Calculated properties

| crystal | space group | functional | formation energy from the elements [eV per atom] |
|---|---|---|---|
| NaCsO | #129 | r²SCAN | -1.2 |